Simulation summary

Compound & Space group & Case & Theory & Remark & Result \\
\hline
RuPt3Ni4Ge4 & P3m1 & - & mBEEF & - & density of states within about 0.4 eV of the Fermi level 0.579 states/eV per atom \\
tetragonal Nb$_5$Ge$_3$ & - & +0.5% biaxial strain in the (100) plane & hybrid DFT (HSE06) & - & density of states within about 0.4 eV of the Fermi level 0.349 states/eV per atom; energy relative to the unstrained cell 1.069 meV/atom; mean in-plane stress, positive in tension 2.049 GPa \\
Ca$_4$Ni$_4$Si$_3$Ge & R3 & - & v2-sregTM & - & density of states within about 0.4 eV of the Fermi level 0.386 states/eV per atom \\
Mn3NP & Cmcm & spins alternating (100) planes & HSE12 & - & density of states within about 0.4 eV of the Fermi level 0.147 states/eV per atom; largest spin moment on one atom 4.221 μB; energy relative to the ferromagnetic start -349.9 meV per Mn atom \\
CsMnOsO$_6$ & P$\bar{3}$1m & - & DFT (r2SCAN) & - & density of states within about 0.4 eV of the Fermi level 0.372 states/eV per atom; spin polarisation near the Fermi level 27.13 %; largest spin moment on one atom 2.205 μB \\
Y$_5$ScRh$_3$Pd$_3$ & Imm2 & - & DFT-LDA & - & density of states within about 0.4 eV of the Fermi level 0.565 states/eV per atom \\
Ta$_3$Co$_4$Ge$_2$Si$_2$ & Immm & - & mBEEF & - & density of states within about 0.4 eV of the Fermi level 0.487 states/eV per atom \\
MgFe$_2$Pd$_9$ & P4/mmm & - & DFT (r2SCAN) & - & density of states within about 0.4 eV of the Fermi level 0.700 states/eV per atom; spin polarisation near the Fermi level -27.56 %; largest spin moment on one atom 3.556 μB \\
Sc$_5$GeSeS$_4$ & C2/m & +2.4% biaxial strain in the (010) plane & r2SCAN+SOC & - & density of states within about 0.4 eV of the Fermi level 0.237 states/eV per atom \\
TaNb$_5$As$_6$ & Amm2 & - & DFT (PBEsol) & - & density of states within about 0.4 eV of the Fermi level 0.271 states/eV per atom \\
La$_3$TiSb$_5$ & P6$_3$/mcm & -2% uniaxial strain along [11-20] & DFT (PBEsol) & doubtful & density of states within about 0.4 eV of the Fermi level 0.450 states/eV per atom; energy relative to the unstrained cell 3.017 meV/atom \\
CdLa5S8 & I-4 & - & DFT (r2SCAN) & - & density of states within about 0.4 eV of the Fermi level 0.340 states/eV per atom; shear modulus (Hill average) 24.37 GPa; Young's modulus (Hill average) 65.03 GPa; elastic constant C11 110.9 GPa; elastic constant C12 31.89 GPa; elastic constant C13 44.34 GPa \\
MoSnTe4 & Cmc21 & - & rev-vdW-DF2 & - & density of states within about 0.4 eV of the Fermi level 0.560 states/eV per atom; spin polarisation near the Fermi level 8.25 %; largest spin moment on one atom 0.634 μB \\
alpha-Ta$_5$Si$_3$ & - & - & DFT-LDA & - & density of states within about 0.4 eV of the Fermi level 0.518 states/eV per atom \\
ZrIrSi & Pnma & - & HSE12s & - & density of states within about 0.4 eV of the Fermi level 0.436 states/eV per atom \\
HfTi$_3$N$_2$ & Imma & - & v2-sregTM & - & density of states within about 0.4 eV of the Fermi level 0.474 states/eV per atom \\
Ta$_4$Te$_7$S & Pm & - & rev-vdW-DF2 & - & density of states within about 0.4 eV of the Fermi level 0.558 states/eV per atom \\
Ir3Cd7 & Im-3m & -1% biaxial strain in the (111) plane & DFT (PBEsol) & - & density of states within about 0.4 eV of the Fermi level 0.501 states/eV per atom; energy relative to the unstrained cell 0.888 meV/atom; mean in-plane stress, positive in tension -0.766 GPa \\
Nb$_4$MoGa & P4/mcc & - & vdW-DF-cx & - & density of states within about 0.4 eV of the Fermi level 1.105 states/eV per atom \\
Ru$_6$CuRhAl$_{16}$ & C2/m & - & BEEF-vdW & - & density of states within about 0.4 eV of the Fermi level 0.258 states/eV per atom \\
PdTa$_2$O$_6$ & P4$_2$/mnm & - & DFT (r2SCAN) & doubtful: a missing or small moment may come from starting with too little spin, or none & density of states within about 0.4 eV of the Fermi level 0.479 states/eV per atom \\
Ti$_2$Si$_2$O$_7$ & C2/m & +1.5% uniaxial strain along [010] & DFT (PBEsol) & - & density of states within about 0.4 eV of the Fermi level 0.478 states/eV per atom; spin polarisation near the Fermi level 81.05 %; largest spin moment on one atom 0.685 μB; energy relative to the unstrained cell 0.727 meV/atom; uniaxial stress, positive in tension 0.699 GPa \\
Co$_3$Ni$_3$Ge$_2$Si$_4$ & Pm & +1.12% shear strain between [100] and [010] & DFT (r2SCAN) & - & density of states within about 0.4 eV of the Fermi level 0.498 states/eV per atom; energy relative to the unstrained cell 0.553 meV/atom; shear stress 1.353 GPa \\
Cu4CdSnS6 & P2/m & - & DFT (PBEsol) & - & density of states within about 0.4 eV of the Fermi level 0.437 states/eV per atom; shear modulus (Hill average) 35.16 GPa; Young's modulus (Hill average) 93.42 GPa; Poisson's ratio (Hill average) 0.329; longitudinal speed of sound in a polycrystal 4.931 km/s; transverse speed of sound in a polycrystal 2.491 km/s \\